Simulation summary

[SCAN] SnPtY (space group F4̄3m): V/N = 23.7 Å³/atom